First-principles data

1. Al (Fm-3m), free-standing 1.84 nm thick (111) film, 8 atomic layers, 300 K, current along [10-1], by projection on atomic spheres: r²SCAN ballistic conductance projected onto layer 1 from the top, normalized to the total 14.2 %, ballistic conductance projected onto layer 2 from the top, normalized to the total 12.1 %, ballistic conductance projected onto layer 3 from the top, normalized to the total 12.0 %, ballistic conductance projected onto layer 4 from the top, normalized to the total 11.7 %
2. W (wolfram) (Im-3m), freestanding 0.48-nm-thick (100)-oriented thin film, 3 monolayers, 300 K, transport along [001], projected onto atomic spheres: r²SCAN (remark: magnetic here, unlike the bulk, perhaps spuriously; functionals differ widely on its moments) ballistic conductance projected onto layer 1 from the top, normalized to the total 41.8 %, ballistic conductance projected onto layer 2 from the top, normalized to the total 16.4 %